Simulation summary

Formula; Symmetry; Theory; Reflectance at 450 nm [%]; Reflectance at 550 nm [%]; Reflectance at 633 nm [%]; Reflectance at 650 nm [%]
Hf₂TiNiIr₂Al₃; Amm2, orthorhombic; r²SCAN; 50; 52; 56; 57
HfTi₂InC; P4/mmm, tetragonal; r²SCAN; 56; 50; 45; 44
CaGdNi₂P₂; P6₃/mmc, hexagonal; r²SCAN; 38; 47; 46; 46
SrRhPdSn₂; P4/nmm, tetragonal; r²SCAN; 39; 61; 61; 62
DyZnAl; P6₃/mmc, hexagonal; r²SCAN; 35; 43; 51; 53
CrAl5; R-3c; r²SCAN; 65; 63; 62; 61
Ag4Zn3Al; P4/mmm; r²SCAN; 67; 67; 68; 68
Hf₂Bi; C2/m, monoclinic; r²SCAN; 50; 54; 55; 55
ScMoRh₆; P4/mmm, tetragonal; r²SCAN; 67; 68; 73; 73
Sc₂NiIr; Fm3̄m, cubic; r²SCAN; 32; 34; 51; 53
La₂IrCu₃Ga₄; P4̄m2, tetragonal; r²SCAN; 49; 57; 62; 63
Sc₈Te; P6̄2m, hexagonal; r²SCAN; 49; 55; 56; 56
Sr₃Pd₂Sn₉; Immm, orthorhombic; r²SCAN; 60; 60; 61; 62
ScHfZr₂N; P4/mmm, tetragonal; r²SCAN; 49; 43; 47; 48
Hf₂WIn; P4/mmm, tetragonal; r²SCAN; 47; 49; 49; 49
SrIrPtGe₂; P4/nmm, tetragonal; r²SCAN; 43; 58; 58; 59
Sc₂Pd₂Al₃; C2/m, monoclinic; r²SCAN; 48; 51; 57; 58
HoAu₃Al₇; R3̄c, rhombohedral; r²SCAN; 58; 58; 59; 58
Y₃Mg₃PdCuAg; P6̄, hexagonal; r²SCAN; 53; 65; 65; 64
TaNbMo2; Fm-3m; r²SCAN; 54; 52; 56; 57
CaCo3Si2; P6/mmm; r²SCAN; 41; 52; 56; 58
Ta₈Rh; I4/mmm, tetragonal; r²SCAN; 53; 59; 64; 64
Y₇Ir₂S₂; Imm2, orthorhombic; r²SCAN; 35; 40; 43; 44
Sc₆GeSb₂Se₃; C2/m, monoclinic; r²SCAN; 38; 38; 38; 38